DFT results

compound; case; theory; remark; BDE at 0 K [eV]
gas-phase dissociation GeH3(SiMe3) → GeH3 + SiMe3; -; ωB97M-V//ωB97X-D3(BJ); not checked against measurements; 3.27
the gas-phase dissociation 1,4-C6H4F2 → C6H3F2 (SMILES Fc1[c]cc(F)cc1) + H; parent molecule: 1,4-difluorobenzene; CCSD(T)//ωB97X-D3(BJ); not checked against measurements; 4.93
vapor-phase Nb(OH)₂ splitting into neutral Nb(OH) and OH fragments; -; B2GP-PLYP-D3(BJ)//ωB97X-D3(BJ); not checked against measurements; 5.67
removal of one hydrogen atom from an isolated MoHF₃ molecule to leave MoF₃; -; r²SCAN-D4//ωB97X-D3(BJ); not checked against measurements; 2.53
removal of one chlorine atom from an isolated IrCl₄ molecule to leave IrCl₃; -; CCSD(T)//ωB97X-D3(BJ); not checked against measurements; 2.16
the gas-phase dissociation P(O)H → PH + O; -; PBE0-D3(BJ)//ωB97X-D3(BJ); not checked against measurements; 5.57
gas-phase dissociation SiH2(NEtMe) → SiH2 + NEtMe; -; CCSD(T)//ωB97X-D3(BJ); not checked against measurements; 2.95
removal of one chlorine atom from an isolated CoCl₂Br molecule to leave CoClBr; -; ωB97M-V//ωB97X-D3(BJ); not checked against measurements; 1.63
gas-phase dissociation MoCl3(PMe3) → MoCl2(PMe3) + Cl; -; r²SCAN-D4//ωB97X-D3(BJ); "not checked against measurements; a ground state's spin is unsure"; 3.76
gas-phase dissociation nBuSH → nBu + SH; parent molecule: 1-butanethiol; ωB97M-V//ωB97X-D3(BJ); not checked against measurements; 3.15
gas-phase dissociation AlH(OSiMe3) → Al(OSiMe3) + H; -; r²SCAN-D4//ωB97X-D3(BJ); not checked against measurements; 1.67
gas-phase dissociation TiCpH2 → TiCpH + H; -; B2GP-PLYP-D3(BJ)//ωB97X-D3(BJ); not checked against measurements; 2.37